DFT results

[rev-vdW-DF2] AgAuF₄ (silver tetrafluoroaurate) (Pmmn, No. 59), periodic 2/2 multilayer: formation energy per atom = -0.99 eV/atom
[SevenNet-0 (machine-learned potential)] Ti6SnGeN2 (Amm2), 1 + 1 superlattice: formation energy per atom = -1.10 eV/atom
[HSE06+D3(BJ)] Ni₂AsSe₂, 2D form (remark: doubtful: it includes the strain energy of another functional's geometry): formation energy per atom = -0.26 eV/atom
[SevenNet-0 (machine-learned potential)] HfZr₂N (Cmc2₁, No. 36): formation energy per atom = -0.98 eV/atom
[r2SCAN] RbKAuP (Ama2, No. 40): formation energy per atom = -0.58 eV/atom
[PBEsol] MgCu₂SnSe₂S₂ (P2, No. 3), periodic 1/1 multilayer: formation energy per atom = -0.55 eV/atom
[HSE06] Ta₂NiRh (P2/m, No. 10), periodic 4/4 multilayer: formation energy per atom = -0.33 eV/atom
[HSE06] HgAsP (I2₁2₁2₁, No. 24) (remark: doubtful: it includes the strain energy of another functional's geometry): formation energy per atom = 0.03 eV/atom